optB88-vdW//rev-vdW-DF2 run on the reaction TiCpCl3* → TiCl3* + (Cp)* on Al-terminated γ-TiAl(110) precovered with 5.8 C2H5 per nm², 1.37 nm² cell (remark: the same calculation in rev-vdW-DF2 missed its lab check on clean surfaces' barriers; the surface itself rearranges; the layer rearranges into a higher form than its reference, and a lower one may exist; may include a further rebuilding of the surface; only an estimate, as no saddle converged) finished: forward activation barrier from the adsorbed reactant = 3.89 eV, ETS relative to the gas-phase reactant = 3.10 eV
PBEsol on HSE06 geometries run on tetragonal O4 Si1 Zr1 (#141), oxygen divacancy (V_O–V_O), charge -3, spin 1/2, about C1 symmetry, nucleus: Si with 4 O at 1.59 to 1.64 Å, 3.21 Å from the atom with the most spin (remark: the isotropic part lacks core polarization) finished: ²⁹Si isotropic hyperfine coupling constant = -17.7 MHz, anisotropic ²⁹Si hyperfine constant b (A∥ = a + 2b) = -1.18 MHz
r²SCAN+rVV10 run on β-Si3N4(0001) with 6.0 NH2 and 6.0 NH per nm², band of the wag of NH2 bonded to Hf and Si (the 4th highest in wavenumber of 4 such; one mode per cell) at the reacting site after the step N-H* + HfBr4 → N-HfBr3* + HBr, 1.5 nm² cell (remark: the product may have lower forms; less sure, as it couples to atoms that were held) finished: contrib. of named motion to band = 68 %
DFT-r2SCAN run on Cu at the coincidence interface of Rh(111) with Ti(0001), substituting on the most compressed Rh site, one solute atom per 1.00 nm², matched at 16:13 surface cells, rotated by 13.9°, Ti strained by 1.6% and 1.6% (remark: not checked against measurements; an idealized interface, with no sites tried inside the Ti; a lower structure may exist) finished: segregation energy from substitutional solution in bulk rhodium (negative when the solute is bound) = -0.23 eV